vacant O site near the interface of SiO₂ on the (001) surface of Si₀.₅Ge₀.₅ strained to Si, 0.7 Å into the amorphous SiO2 from interface 2, at a site bonded to 2 Si by DFT-HSE06 (remark: one site in one model; includes a wider rearrangement of the stack; the carrier is trapped on other atoms nearby; this method missed its lab check) => effective correlation energy U_eff at charge state 0 4.15 eV
tetragonal Os₂Al₃ (I4/mmm), V_Al defect, site of multiplicity 2 and symmetry 4/mmm by PBEsol + dilute-defect thermodynamics with r2SCAN vibrations (remark: the same calculation in r2SCAN missed its lab check on diffusion in compounds; uses lower magnetic states in which it wasn't relaxed) => base-10 logarithm of the equilibrium number of defects per lattice site at 400 °C in the stoichiometric compound -28.0, log10 of the equilibrium defect concentration per lattice site at 400 °C with 0.2 at.% excess Al -31.4, log10 of the equilibrium defect concentration per lattice site at 400 °C with 0.2 at.% excess Os -24.7
amorphous In-Ga-Zn oxide (In:Ga:Zn = 1:1:2), Zn atom (bonded to 4 O; 3.74 Å from the defect) at interstitial H (charge -1; as H on metal; nearest metals Zn at 1.7 Å, Ga at 1.7 Å, Zn at 2.9 Å, Zn at 3.0 Å and In at 3.3 Å) by DFT-r2SCAN (remark: such values missed their lab check; a learned potential made the glass; usually not the lowest form at this charge; includes a lasting rearrangement of the glass) => C_Q(⁶⁷Zn) -15.4 MHz, quadrupole asymmetry parameter η 0.81
the aqueous oxidation of the Si-Ge bond of SiH2(OH)-GeH3 (a cluster model of SiGe) by HO2⁻, 3 further explicit waters, etchant at 1 mol/L, multistep oxidation by LC-ωPBE-D3(BJ)/SMD//B3LYP-D4 (remark: this method missed its lab check) => free energy of the pre-reaction complex with respect to the isolated reactants at 25 °C -12.6 kJ/mol, first transition-state free energy referenced to the reactants at infinite separation (silicon–oxygen bond formation, 25 °C) 26.1 kJ/mol, relative Gibbs energy of the intermediate adduct (25 °C, separated reactants taken as zero) -1.8 kJ/mol, Gibbs free energy change from the free reactants to the second transition state (Ge–O bond forms as the Si–Ge and O–O bonds break and hydrogen is transferred) at 25 °C 39.9 kJ/mol, free energy of the product complex with respect to the isolated reactants at 25 °C -449.8 kJ/mol
amorphous In-Ga-Zn oxide (In:Ga:Zn = 1:3:6), O atom (bonded to 1 In and 2 Ga; 2.60 Å from the defect) at interstitial H (charge -1; as H on metal; nearest metals Zn at 1.6 Å, Zn at 1.7 Å, Ga at 2.3 Å, Zn at 2.8 Å and In at 3.1 Å) by DFT-r2SCAN (remark: such values missed their lab check; a learned potential made the glass; usually not the lowest form at this charge) => electric quadrupole coupling constant C_Q of the O-17 nucleus 5.36 MHz, quadrupole asymmetry parameter η 0.31
an O vacancy near the interface of HfO2 on Si(001), 4.2 Å into the amorphous HfO2 from interface 2, the lower (001) face of Si against HfO2, at a site bonded to 3 Hf, Fermi level at the VBM of Si, against O2 molecules by DFT-HSE06 (remark: one site in one model; not checked against measurements) => E_f (q = +1) 5.68 eV, E_f (q = 0) 6.62 eV
gas-phase dissociative electron attachment e⁻ + GaMe(iBu) → Ga(iBu) + CH3⁻ by ωB97M-V//ωB97X-D3(BJ) (remark: not checked against measurements) => thermodynamic threshold (T = 0 K) 1.40 eV
Ru(0001), with a quarter layer of O in hcp hollows (2×2), surface O atom (bonded to Ru, and to C of the adsorbate; 1.0 Å above the adsorbate-free surface's top heavy atom) beside reacted hexafluorobutadiene (split into F (on Ru) and C4F5 (on O and Ru)), coverage 0.99 per nm² by RPBE ΔSCF on r2SCAN+rVV10 geometries (remark: its lab check passed, but had no case like this; other products may be lower) => O 1s core-level binding energy relative to EF (calibrated against one experimental peak) 531.77 eV
orthorhombic Sr₂Cu₂O₅ (Pbam), r2SCAN structure, axes c < a < b by r2SCAN with spin–orbit coupling + Boltzmann transport with a constant mean free path (remark: the same calculation in r2SCAN missed its lab check; it has a gap, or nearly one, in some functional, so may be no metal; the mean Hall coefficient's sign depends on the scattering that is assumed; so anisotropic that a polycrystal's value can lie far from the mean) => 295 K ordinary Hall coeff. (low field, B along a, − for electrons, + for holes) -14.6 ×10⁻¹⁰ m³/C, initial slope dρ_H/dB of the ordinary Hall resistivity for B ∥ b at 295 K (negative if electron-like) -6.10 ×10⁻¹⁰ m³/C, initial slope dρ_H/dB of the ordinary Hall resistivity at 295 K for B ∥ c (negative if electron-like) 52.3 ×10⁻¹⁰ m³/C, direction-averaged ordinary low-field Hall coefficient RH at 295 K (negative for electrons) 10.5 ×10⁻¹⁰ m³/C
NiSi(010) (clean surface, Pnma indexing, b = shortest axis), C atom (bonded to 3 H and C) of intact adsorbed HNEtMe, coverage 0.89 per nm² by r2SCAN ΔSCF on r2SCAN+rVV10 geometries (remark: its lab check passed, but had no case like this; the thin slab distorts; the surface is metastable, as it has a lower form; the hole is probably overscreened in this small cell) => C 1s core-level binding energy relative to EF (calibrated against one experimental peak) 285.86 eV
periclase (MgO), Mn_Mg defect, charge +2, 3 unpaired electrons, no free-carrier scattering, 1e20 defects/cm³ by HSE06 (partly with r2SCAN force constants) + T-matrix and Boltzmann transport (remark: the same calculation in r2SCAN missed its lab check on dopants that give free carriers; the defect's scattering is probably a little low; leaves out scattering by the defect's spin or reorientation) => κ_lat at 300 K with the defect modeled as a pure force-constant perturbation 46.7 W/(m·K)
Al(111) (clean surface), O atom (in ClMoO2; bonded to Mo, and to Al of the surface; one of 2 alike) of the adsorbed product of the step MoO2Cl2 → MoO2Cl* + Cl*, coverage 0.91 per nm² by RPBE ΔSCF on r2SCAN+rVV10 geometries (remark: its lab check passed, but had no case like this; not fully relaxed in its magnetic state; the product may have lower forms) => O 1s core-level binding energy relative to EF (calibrated against one experimental peak) 529.78 eV
gaseous Fe(C4H6), name: (butadiene)iron by r2SCAN-D4//ωB97X-D3(BJ) (remark: not checked against measurements; a ground state's spin is unsure) => adiabatic EA 0.53 eV, vertical electron detachment energy of the anion 0.65 eV
one fluorine atom introduced into the amorphous Ta₂N structure, mean over cells, at the highest saddle of the easiest endless path by DFT-r2SCAN (remark: a learned potential made the glass) => distance from F to the nearest host atom 2.04 Å, coordination number of F 4.7
Cu(111) (clean surface), surface Cu atom (bonded to 9 Cu, and to Ru of the adsorbate; level with the adsorbate-free surface's top heavy atom) beside reacted tricarbonyl(1,3-cyclohexadiene)ruthenium (split into C8H8O2Ru (on Cu) and CO (on Cu)), coverage 1.14 per nm² by r2SCAN+rVV10 (remark: other products may be lower) => shortest Cu-Cu bond distance 2.45 Å, max. Cu-Cu bond distance 2.59 Å, Cu(surface)-Ru(adsorbate) bond distance 2.59 Å
SiH₂Cl₂ on θ-TaN(0001) carrying a complete NH overlayer in the lattice sites of the next N layer, coverage 1.12 per nm², intact by vdW-DF2 (remark: not checked against measurements; an idealized termination) => adsorbate binding energy Eb (more negative = stronger binding) -0.34 eV
fluorinated (1̄11) facet of m-HfO₂ carrying 18.3 F per square nanometre, top Hf atom (originally bonded to already come out onto the surface, 6.3 Å from its site, and has 6 F) carrying 2 HCOO (the surface has 2 F fewer), in a rebuilt form of the surface, 1.31 nm² cell by r2SCAN+rVV10 (remark: the surface has many rebuilt forms, and lower ones may exist; the surface is metastable, as it has a lower form) => atomic charge of Hf from Bader analysis 2.85 e, total ligand charge by Bader partitioning -1.35 e, Δz(Hf), outward positive 0.05 Å, minimum bond length of the Hf atom to the surface 2.16 Å, number of bonds still linking the Hf atom to the surface 2
the reaction SiH4* → SiH3* + H* on Ni-terminated δ-Ni2Si(100) (axes b < a < c) by harmonic transition-state theory on RPBE//rev-vdW-DF2 => log₁₀ of the forward rate constant kf (s⁻¹) at 200 °C 13.0, log₁₀ of the forward rate constant kf (s⁻¹) at 300 °C 13.0, log₁₀ of the forward rate constant kf (s⁻¹) at 400 °C 13.0, lg(k_rev/s⁻¹) at 300 °C, site-normalised, unit coverages 9.9, log10 of the reaction probability per gas-surface collision at 300 °C 0.0
trigonal Ta₂N (P3̄1m), diffusion of interstitial H, at the highest saddle for diffusion within the (001) plane, H next to 3 Ta and 1 N by DFT-r2SCAN => QTAIM atomic charge q(H) -0.62 e, H Bader volume 4.2 Å3
GaN (wurtzite), Sc content 16.7% of cation sites, (0001) film at 0% biaxial strain, one quasi-random Ga40Sc8N48 cell by HSE06 on r2SCAN+rVV10 geometries (remark: this method missed its lab check) => calculated VBM–CBM gap (counting any defect levels) 3.56 eV
180° domain wall on (010) in ferroelectric orthorhombic Pca2_1 HfO₂ with W substituted for Hf at the wall, with the tetragonal pattern kept and the polar layers in register, charge +2, defect at (0, 0, 0) of the non-polar parent's cell, one defect per 53 Å² of wall, wall moving with oxygen staying in its cation tetrahedron by LDA on r2SCAN+rVV10 geometries (remark: not checked against measurements) => total barrier to moving the same area of domain wall with no defect present 0.191 eV
short-circuited Mo(110)/ZrO₂(100)/Mo(110) capacitor with a tetragonal (P42/nmc) film, 8 cation planes thick, clamped to the polar phase's lattice, pseudocubic indices, fourfold axis in the plane along the polar phase's long axis, bcc Mo strained to fit the film, abrupt single-domain model, at the narrower of its two interfaces by r2SCAN+rVV10 (remark: not checked against measurements) => interfacial O–Mo contact density (O in the film, Mo in the electrode) 18.8 per nm², closest O(film)···Mo(electrode) contact 2.09 Å, mean interfacial bond length between film O and electrode Mo 2.20 Å, interfacial Zr–Mo contact density (Zr in the film, Mo in the electrode) 27.5 per nm², closest Zr(film)···Mo(electrode) contact 2.73 Å, mean interfacial bond length between film Zr and electrode Mo 3.34 Å
rhombohedral YOF (R-3m), In on Y's site by DD-RSH-CAM (remark: this charge state isn't settled) => nearest-neighbour distance dNN of In (neighbour: O), charge -2 2.43 Å, magnitude of the In displacement from its lattice site for defect charge -2 0.02 Å
HCl-modified β-Ga₂O₃(010) (5.8 HCl nm⁻² adsorbed, hydroxylated starting surface with terminal/bridging OH = 5.8/5.8 nm⁻²), 1.37 nm² cell by HSE06//r2SCAN+rVV10 (remark: a rebuilt layer, which a real surface needn't reach) => valence band maximum of the slab's upper half relative to vacuum -7.85 eV, E_LUMO − E_vac for the upper half of the slab -3.28 eV